Compound; Symmetry; Case; Method; Remark; Result
the reaction CH3C(O)2CHC(CH3)O* → acac* + O* on Ir(100); -; acac: acetylacetonate; r2SCAN+rVV10//rev-vdW-DF2; not checked against measurements; ΔE of reaction with adsorbates at infinite separation -0.30 eV
perovskite SrZrO3 with 2 N for O and 1 O vacancy in 8 formula units; -; lowest arrangement found, stress-free, space group P1, pseudocubic axes a ≤ b ≤ c; PBEsol; "not checked against measurements; includes local shifts around the defects"; "mean polar displacement Δ_Zr along a 0.008 Å; mean Zr polar displacement ⟨ub⟩ 0.005 Å; mean polar off-centring of zirconium along the c axis 0.018 Å"
cubic Rh; Fm-3m; pair of substitutional titanium (replacing rhodium) and interstitial oxygen atoms, supercell of 108 sites, d_pair = 1.87 Å, no host neighbors in common, CN(O–Rh) = 3; PBEsol on rescaled r2SCAN geometries; "not checked against measurements; the interaction reaches far, so further shells and periodic images may matter"; Eb (positive if bound) 0.848 eV
ordered Hf0.5Zr0.5O2; Pc; Mn_Hf center, polar orthorhombic phase, Hf and Zr in alternate (001) planes, charge 0, spin 3/2, about C1 symmetry, nucleus: O with 1 Mn at 1.85 Å and 2 Zr at 2.06 to 2.23 Å, 1.85 Å from the atom with the most spin; r2SCAN on HSE06 geometries; -; "nuclear quadrupole coupling constant of ¹⁷O -4.97 MHz; spin density integrated over the atom's Voronoi cell 0.023 electrons"
clean RuO2(110) surface with an adsorbed Ni_3 cluster; -; energetically preferred flat adsorption geometry; PBEsol; the slab's magnetism may be an artefact; "shortest Ni-Ni bond length in the cluster 2.25 Å; shortest distance to a surface O atom 1.84 Å; cluster charge by Bader (QTAIM) partitioning 1.33 e; ms of the cluster (Hirshfeld, net) 2.5 μB; adhesion energy relative to the free cluster frozen in its supported geometry (positive = bound) 7.29 eV"
initially bare Nb(110), after adsorbing 1.1 H per nm²; -; removal of one surface atom as Nb(g), 0.92 nm² cell; RPBE//r2SCAN+rVV10; "not checked against measurements; an upper bound"; E_removal (easiest site found, any ligands from the surface) 7.80 eV
clean (0001) surface of hexagonal La2O3; -; C atom (bonded to H and 2 C, and to La of the surface) of intact adsorbed hexafluoroacetylacetone (enol), adsorption density 0.83 nm⁻²; PBEsol ΔSCF on r2SCAN+rVV10 geometries; "not checked against measurements; a little less sure, as it converged slowly"; ΔBE(C 1s) vs. C bonded to H and 2 C in Hhfac(g) -2.81 eV
amorphous 3:2:1 indium-gallium-zinc oxide; -; "Ga atom (bonded to 5 O; 3.95 Å from the defect) at an O vacancy holding one H (charge -1; as H on metal; the missing O was bonded to 2 In and 1 Ga; nearest metals Ga at 1.7 Å, In at 1.8 Å, In at 2.2 Å, Ga at 3.1 Å and Ga at 3.4 Å)"; LAK on r2SCAN geometries; "such values missed their lab check; a learned potential made the glass; it may ionize in a larger cell; metals trap two of the electrons, and in HSE06 such forms are almost never as stable as charge +1"; quadrupole interaction constant C_Q of the ⁷¹Ga nucleus 18.0 MHz
ferroelectric orthorhombic HfO2; -; (Si_Hf + Si_Hf) complex, charge -1, spin 1/2, about C1 symmetry, nucleus: O with 2 Si at 1.69 to 1.81 Å and 1 Hf at 2.53 Å, 1.69 Å from the atom with the most spin; r2SCAN on HSE06 geometries; "this charge is never the stable one; the electron may be partly the host's own; the sign means little, as η is near 1"; nuclear quadrupole coupling constant of ¹⁷O -4.95 MHz
clean TiN(100) surface; -; "surface Ti atom (bonded to 5 N, and to N of the adsorbate; 0.1 Å above the adsorbate-free surface's top heavy atom; one of 4 alike) beside the adsorbed product of the step Hf(NMe2)3* → Hf(NMe2)2* + NMe2* (earlier: Hf(NMe2)4 dissociates at its bond to NMe2), adsorption density 0.86 nm⁻²"; r2SCAN ΔSCF on r2SCAN+rVV10 geometries; "its lab check passed, but had no case like this; the program warned about the relaxation's electronic state; its calibration, in a metal, may not carry over; the product may have lower forms"; EB(Ti 2p3/2) (EF = 0, calibrated to one experimental line) 454.86 eV
the aqueous cleavage of the Si-O bond of Si(CH3)2-O in the ring Si(CH3)2O(SiH2O)3 (a cluster model of a low-k organosilicate) by acid hydrolysis with H3O⁺; -; 3 further explicit waters, etchant at 1 mol/L, associative path; LC-ωPBE-D3(BJ)/SMD//B3LYP-D4; "this method missed its lab check; the change with temperature is unreliable; probably too high, as the hydronium must stay beside the bond"; "log10 of the reaction rate per bond in 1/s from the Eyring equation at 80 °C with 1 M etchant -3.7; log10 of the reaction rate per bond in 1/s from the Eyring equation at 160 °C with 1 M etchant -2.4"
wurtzite BeO; P63mc; B on O's site, charge -3, no free-carrier scattering, 1e20 defects/cm³, averaged over directions; HSE06 (partly with r2SCAN force constants) + T-matrix and Boltzmann transport; "the same calculation in r2SCAN missed its lab check on dopants that give free carriers; the defect's scattering is probably a little low"; lattice thermal conductivity at 300 K with defect scattering from force-constant changes only 144 W/m·K
F-terminated β-Ga2O3(010) (11.6 F/nm²); -; ligand transfer F* + SiF3Cl → Cl* + SiF4, which hands Cl to a top Ga atom (originally bonded to 3 F and 2 O), 1.37 nm² slab cell; rev-vdW-DF2//r2SCAN+rVV10; "r2SCAN+rVV10 missed its lab check on barriers; a more strongly bound state lies off this path; includes a rearrangement after desorption; the barrier may be largely the molecule's release from another site; the surface is metastable, as it has a lower form"; effective barrier including desorption, defined as the largest rise from any state to a later state 0.45 eV
amorphous In-Ga-Zn oxide (In:Ga:Zn = 2:1:1); -; "In atom (neighbours O at 2.08, 2.11, 2.12, 2.13 and 2.17 Å; nearest metal Zn at 2.96 Å; 2.32 Å from the defect) at an O vacancy (charge +2; the missing O was bonded to 2 In and 1 Ga; nearest metals In at 2.0 Å, In at 2.3 Å, Ga at 2.5 Å, In at 3.1 Å and In at 3.4 Å)"; r2SCAN; "such values missed their lab check, which had only other elements; a learned potential made the glass; includes a lasting rearrangement of the glass"; "C_Q (e²qQ/h) of ¹¹⁵In 257 MHz; η (EFG) 0.63"
S-doped Σ9 (114)[1-10] symmetric tilt grain boundary in bcc W; -; interstitial solute, areal density 4.69 nm⁻²; PBEsol + spin-orbit coupling + Landauer transport; "the same calculation in r2SCAN missed its lab check on pure metals' clean boundaries; the solute changed the boundary's structure; may not be converged"; "additional specific resistance due to the solute 0.55 fΩ m²; areal resistance 2.15 fΩ m²; mean electron reflection probability 63.4 %; Landauer conductance per unit area 0.2951 ×10¹⁵ S/m²"
adsorbed PF3 on Al-terminated Ni2Al3(10-11); -; -; detailed balance with unit sticking on r2SCAN+rVV10//rev-vdW-DF2; "the same calculation in rev-vdW-DF2 missed its lab check on binding energies; an adsorbate has partly split; some starts fell apart, so it may be short-lived"; "log10(kd/s⁻¹) for desorption at 200 °C -3.8; log10(kd/s⁻¹) for desorption at 300 °C -0.3; log10(kd/s⁻¹) for desorption at 400 °C 2.1"
pristine NiAl(110); -; ordered monolayer of the carboxylic acid C13H10O2 (R-COOH → RCOO* + ½ H2, R = biphenyl-4-yl), areal density 3.46 nm⁻², 2-molecule supercell; optB88-vdW on rev-vdW-DF2 geometries; not checked against measurements; reaction energy per molecule relative to the uncoated surface and gas-phase molecules (negative = favorable) -2.47 eV
α-quartz SiO2; -; (C_O + Vac_O) complex, net magnetization 1 μB (q = +1), 2 μB (q = 0); HISS + one-dimensional multiphonon theory with HSE06 coupling; "the spin is unsure; a lower electronic state was found; the carrier changes its orbital on the way; from an extrapolated curve; such values missed their lab check badly, and real capture can be far faster"; σp(T = 300 K) for direct multiphonon capture of a hole at a defect of charge 0 2.2e-22 cm²
4H-SiC; -; (Vac_Si + F_i) complex, 4H polytype, charge -1, Cs symmetry, atom: the defect's F, with 1 C as neighbours; HSE06 at r2SCAN's lattice; the ground state's spin is unsure; Einstein frequency along the stiffest axis (all other atoms fixed) 665 cm^-1
gas-phase dissociation ScEt2(NH2)⁻ (rearranged) → ScEt2⁻ + NH2; -; -; ωB97M-V//ωB97X-D3(BJ); not checked against measurements; ΔE_diss(0 K) 3.89 eV
Mo(110), with half a layer of O in threefold hollows (2×1); -; Cl atom (bonded to W, and to 2 Mo of the surface) of intact adsorbed WCl5, coverage 0.89 per nm²; RPBE ΔSCF on r2SCAN+rVV10 geometries; "not checked against measurements; partly dissociated, with a bond stretched by over 18%; at best metastable, as a reacted form is lower"; ΔBE(Cl 2p3/2) vs. Cl bonded to H in HCl(g) (adsorbate-free surface work function Φ added) -3.75 eV
monoclinic ZrO2; -; (Cl_O + H_i) complex, charge -1, spin 1/2, on the O site with 3 Zr at a mean 2.09 Å, about C1 symmetry, nucleus: Zr with 6 O at 2.12 to 2.30 Å and 1 Cl at 2.47 Å, with the most spin; HSE06; -; "spin density integrated over the atom's Voronoi cell 0.440 electrons; s-projected spin magnetization within the atom's PAW sphere 0.034 electrons; integrated p spin density inside the atomic PAW sphere -0.001 electrons; d contribution to the site's PAW-sphere spin magnetisation 0.327 electrons"
the transition state of the gas-phase ligand exchange VOCl3 + Al(C2H5)3 → VO(C2H5)Cl2 + Al(C2H5)2Cl; -; singlet path, step 1 of 2; ωB97X-D3(BJ); -; "Al–Cl distance (bond formed in the reaction) 3.74 Å; Al-Cl Mayer bond order (bond formed by the reaction) 0.00"
hydrolytic cleavage of the silicon–oxygen bond of the SiO2 model compound Si(OH)2F-OSiH3 by H2O in an aqueous medium; -; 2 additional explicit water molecules, pure water, associative mechanism; r2SCAN-D4/SMD//B3LYP-D4; this method missed its lab check; "Gibbs free energy barrier at 25 °C (largest rise from the reactants or any preceding minimum) 49.0 kJ/mol; log10(k_Eyring/s⁻¹) per bond at 25 °C in pure water 4.2"
amorphous In-Ga-Zn oxide (In:Ga:Zn = 1:3:6); -; "O atom (bonded to 2 Ga and 2 Zn; 3.07 Å from the defect) at an O vacancy (charge 0; the missing O was bonded to 2 Ga and 2 Zn; nearest metals Ga at 1.5 Å, Zn at 1.6 Å, Zn at 2.3 Å, Ga at 2.7 Å and Ga at 3.5 Å)"; LAK on r2SCAN geometries; "such values missed their lab check; a learned potential made the glass"; oxygen-17 quadrupolar coupling C_Q -1.85 MHz
diffusion of subsurface Cl toward the Si-terminated NbSi2(10-12) surface; -; 1.0 Cl atoms/nm², from the most stable subsurface site within 2.15 Å of the surface to the most stable surface site; RPBE on rescaled rev-vdW-DF2 geometries; "not checked against measurements; a host atom moved far off its site; metastable, as a structure with a displaced host atom lies over 1 eV lower; a lower route may have been missed; not the effective barrier, as the route passes a lower minimum that would trap the atom"; saddle-point energy relative to the initial site, ZPE not included 0.12 eV
amorphous 4:1:1 indium-gallium-zinc oxide; -; O atom (bonded to 1 In, 1 Ga and 2 Zn at 1.83 to 2.37 Å), quenched sample no. 5, free of defects; r2SCAN with semicore states; "such values missed their lab check; a learned potential made the glass"; oxygen-17 quadrupolar coupling C_Q 3.51 MHz
orthorhombic IrSi; Pnma; Br_i center, ground-state site, Br source: HBr, by-product: H2; RPBE on rescaled r2SCAN geometries; "not checked against measurements; the lowest interstitial has a host atom off its site, which may take a high barrier to reach; the small cell strains the interstitial, raising its energy"; "E_sol (no ZPE) 6.24 eV; ZPE-corrected solution energy (ZPE from r2SCAN) 6.24 eV"
SrO-terminated SrMoO3(001) top electrode / P4mm PbTiO3(001) / SrO-terminated SrRuO3(001) bottom electrode stack in short circuit; -; 17 cation planes thick, ending in TiO2, cubic perovskite SrRuO3 and cubic perovskite SrMoO3 strained to fit the film, abrupt single-domain model, polarized away from the top interface, planes counted from the interface that the polarization points away from; r2SCAN+rVV10; not checked against measurements; "mean Bader charge per cation in cation plane 1 2.29 e; mean Bader charge per cation in cation plane 2 1.43 e; mean Bader charge per cation in cation plane 3 2.30 e; mean Bader charge per cation in cation plane 4 1.43 e; mean Bader charge per cation in cation plane 5 2.30 e; mean Bader charge per cation in cation plane 6 1.43 e"
an adlayer of CN on Al/Cu-terminated η2-CuAl(001) (axes b < c < a); -; 1.23 nm² cell; RPBE//rev-vdW-DF2; "not checked against measurements; the surface itself rearranges; at best metastable in rev-vdW-DF2; may be far too high, as forms that rebuild the surface were set aside"; "Ē_f per adsorbate (θ = 8.1 nm⁻², zero of energy: CH4(g), NH3(g), H2(g)) 2.99 eV; Ē_f per adsorbate (θ = 10.6 nm⁻², zero of energy: CH4(g), NH3(g), H2(g)) 3.39 eV"
amorphous In-Ga-O with In:Ga = 2:1; -; "Ga atom (neighbours O at 1.81, 1.82 and 1.85 Å; H at 1.65 Å; nearest metal In at 3.21 Å; 1.65 Å from the defect) at an O vacancy holding one H (charge +1; as H on metal; the missing O was bonded to 2 In and 1 Ga; nearest metals Ga at 1.9 Å, In at 2.1 Å, In at 2.7 Å, In at 3.3 Å and In at 3.5 Å)"; LAK ΔSCF on r2SCAN geometries; "not checked against measurements; a learned potential made the glass; without the cell's charged background, about 0.2 eV higher per unit of positive charge"; XPS chemical shift ΔEb of the Ga 2p level relative to its mean in the defect-free film 0.06 eV
third transition state in the aqueous cleavage of the Si-N bond of Si(CH3)(NH2)2-NHSiH3 (a cluster model of SiCN) by HO2⁻ (keeping its O-O bond); -; "3 further explicit waters, etchant at 1 mol/L, associative path; at this point: Si-N breaks"; B3LYP-D4/C-PCM; -; "Si-N bond distance (bond to the leaving group) 2.549 Å; imaginary-mode frequency νi (magnitude) 90 cm^-1"